Crystal	Space group	System	expt.	Method	Remark	E_form [eV atom⁻¹]
UIrGa5	P4/mmm, tetragonal	-	-	r2SCAN	-	-0.48
Sc3Ir2Zn	P4/mmm, tetragonal	-	-	PET-OMat-S (machine-learned potential)	-	-0.83
LaAu2CdGa2	P-3m1, trigonal	-	-	r2SCAN	-	-0.60
Ge2H6O2Se	Cmcm, orthorhombic	-	-	SevenNet-0 (machine-learned potential)	doubtful: it includes the strain energy of another functional's geometry	0.00
SiC	P3m1	-	SiC (phase not stated): formation enthalpy -65.3 kJ/mol (298 K, marked uncertain)	RPA@r²SCAN	-	-0.34
Hf3Si4C7	R3m, rhombohedral	-	-	SevenNet-0 (machine-learned potential)	-	-0.19
ScRuIn5	P4/mmm, tetragonal	-	-	LAK	doubtful: it includes the strain energy of another functional's geometry	-0.26
AgPt4Zn3	I4/mmm, tetragonal	-	-	r2SCAN	-	-0.46
K4Zn4As2BiSb	I4mm, tetragonal	-	-	PET-MAD-S 1.6 (machine-learned potential)	-	-0.49
SnAsS3	C2/m	-	-	r²SCAN+rVV10	-	-0.28
ZnY2SnN4	I-42m	-	-	SevenNet-0 (machine-learned potential)	-	-0.70
Na2MgZrSeS3	C2/m	C2/m order with 50% unlike pairs	-	PBEsol	-	-1.42
Sn4GaS8	F-43m, cubic	-	-	HSE06	-	-0.34
ZrTa2SiC4	P3m1, trigonal	-	-	PET-MAD-S 1.6 (machine-learned potential)	-	-0.19
Mg2AgO6I	R3	R3 order with 62% unlike pairs	-	PBEsol	-	-1.32
Ca2Ag	I4/mcm	-	-	HSE06	doubtful: it includes the strain energy of another functional's geometry	-0.20
HfTi3WC5	R3m, rhombohedral	-	-	PET-OMat-S (machine-learned potential)	-	-0.72
Rh5Cu	P-3m1, trigonal	-	-	SevenNet-l3i5 (machine-learned potential)	-	0.01
FrKLaAgCl6	F-43m, cubic	-	-	HSE06	-	-1.96
ZrNbGe	P4/nmm, tetragonal	-	-	MS2	doubtful: it includes the strain energy of another functional's geometry	-0.77
MgFe2B2	I4/mmm	-	-	RPA@PBEsol	not the ground state; doubtful: it includes the strain energy of another functional's geometry	-0.13
VGaGe	P3112, trigonal	-	-	PET-OMat-S (machine-learned potential)	-	-0.15
Hg8SSe7	P3m1, trigonal	-	-	r2SCAN	-	-0.23
TiNb2Mo3	Cmmm, orthorhombic	-	-	PET-MAD-S 1.6 (machine-learned potential)	-	-0.09